{"formula": "Zr-Fe-Ni-Bi compound Zr4FeNiBi2", "sg": "Pm, no. 6", "xc": "MS2", "DOS near EF (about ±0.2 eV) [states/eV per atom]": 0.760}
{"formula": "fcc Ar", "sg": "Fm-3m", "case": "at 6 GPa", "xc": "rVV10", "remark": "doubtful", "mh* (harmonic average over directions) [m_0]": 1.359}
{"formula": "manganese copper iridium silicide Mn3Cu2IrSi6", "sg": "C2/m, no. 12", "xc": "HSE06", "frequency of the lowest Γ-point optical mode (negative values denote imaginary frequencies) [cm^-1]": 95.60}
{"formula": "Al4AsSb3", "sg": "R3m", "xc": "BLYP", "average volume per atom [A^3/atom]": 30}
{"formula": "Ba2Os3O8", "sg": "C2/m", "xc": "r²SCAN", "calculated bandgap energy [eV]": 0.0}
{"formula": "L10 NiFe", "sg": "P4/mmm", "case": "+1.12% shear strain between [100] and [001]", "xc": "PBEsol", "calculated bandgap energy [eV]": 0.0}
{"formula": "Mo2Ni", "sg": "I4/mcm", "xc": "rSCAN", "DOS near EF (about ±0.2 eV) [states/eV per atom]": 1.002}
{"formula": "vanadium indium nitride V7InN2", "sg": "P4/mmm, no. 123", "xc": "MACE-MPA-0 (machine-learned potential)", "average volume per atom [A^3/atom]": 13}
{"formula": "HfTi2SiO8", "sg": "Pmmn, no. 59", "case": "in the unit cell of HfSn2SiO8", "xc": "PBEsol", "median optical transition energy [eV]": 5.791}
{"formula": "U-Nb compound U2Nb", "sg": "P6/mmm, no. 191", "xc": "PET-MAD-S 1.6 (machine-learned potential)", "elastic stiffness c44 [GPa]": 26.45, "Hill-averaged Poisson ratio": 0.401, "vL (polycrystal) [km s⁻¹]": 3.184, "polycrystalline transverse sound velocity [km s⁻¹]": 1.296, "θD^el [K]": 164.2}
{"formula": "tantalum selenide Ta2Se5", "sg": "C2/c, no. 15", "xc": "MACE-MPA-0 (machine-learned potential)", "enthalpy of formation [eV atom⁻¹]": -0.5}
{"formula": "mercury zinc selenide Hg2ZnSe3", "sg": "P-3m1, no. 164", "xc": "rVV10", "remark": "doubtful: it includes the strain energy of another functional's geometry", "enthalpy of formation [eV atom⁻¹]": -0.1}
{"formula": "Ni3In2Te2", "sg": "C2/m", "case": "+1% biaxial strain in the (100) plane", "xc": "vdW-DF-C09", "calculated bandgap energy [eV]": 0.0}
{"formula": "2H-WS2", "sg": "P63/mmc", "case": "+1.2% shear strain between [1-100] and [0001]", "xc": "HSE06+D3", "calculated bandgap energy [eV]": 1.7, "experiment": "unstrained WS2 (2H, P63/mmc): band gap 1.4 eV (bulk, indirect)"}
{"formula": "Al7P6Sb", "sg": "Cm, no. 8", "case": "ε_[010] = +1.5%, uniaxial", "xc": "r²SCAN", "mh* (harmonic average over directions) [m_0]": 0.374, "E_strained − E_unstrained [meV atom⁻¹]": 1.883, "uniaxial stress (tension positive) [GPa]": 1.869}
{"formula": "tantalum niobium tungsten sulfide TaNb2WS8", "sg": "P-6m2, no. 187", "xc": "GFN1-xTB (tight binding)", "remark": "doubtful: it relaxed to a cell whose proportions differ from the given one's by over 8%", "average volume per atom [A^3/atom]": 17}